Simulation summary

At the r2SCAN level, LaPt2Zn3 in C2/m shows a worst-axis ρ$_{0λ}$ of 30.1 ×10⁻¹⁶ Ω m². According to r2SCAN+rVV10, Sr2MgIr in R3m has a R at λ = 450 nm of 50 %, a R at λ = 550 nm of 46 %, a R at λ = 633 nm of 54 % and a R at λ = 650 nm of 53 %. According to r2SCAN + SOC, Cs$_{2}$Ru(NO)(C$_{2}$O$_{4}$)Cl$_{3}$ in P$\bar{1}$ has a valence-band spin-splitting energy of 0.00 meV, an α (VB spin splitting) of 0.00 eV Å, a magnitude of the conduction-band spin splitting of 0.00 meV and a conduction-band spin-splitting coefficient α of 0.00 eV Å. According to r2SCAN, Ti$_{4}$N$_{3}$S in P6$_{3}$/mmc has a density of states at the Fermi energy of 0.39 per eV per atom. At the r2SCAN+rVV10 level, Cs2YbBr2F2 in I4/mmm shows a K/G of 2.11, a longitudinal sound velocity v$_{L}$ of 2.88 km s⁻¹, a shear sound velocity of 1.55 km s⁻¹, an average sound velocity of 1.73 km s⁻¹, a Debye temperature of 170 K and a theoretical minimum κ$_{L}$ of 0.36 W/mK. At the r2SCAN level, MgTi in P4/nmm shows an absorption cross section per unit volume of a small sphere in water from 400 to 700 nm of 11 μm²/μm³ and an absorption cross section per unit volume of a small sphere in water from 700 to 1350 nm of 3.5 μm²/μm³. According to r2SCAN, Y$_{2}$Nb$_{4}$Zn$_{3}$C$_{3}$ in C2/c has a C 2p electron count per atom (filled states) of 3.2 and a centre of gravity of the occupied C 2p states with respect to the Fermi energy of -3.80 eV. At the r2SCAN level, MgPtSi in Pnma (remark: metallic, and in good metals electrons carry most of the heat) shows a K/G of 3.05, a longitudinal sound velocity v$_{L}$ of 4.71 km s⁻¹, a shear sound velocity of 2.25 km s⁻¹, an average sound velocity of 2.53 km s⁻¹, a Debye temperature of 299 K and a theoretical minimum κ$_{L}$ of 0.81 W/mK.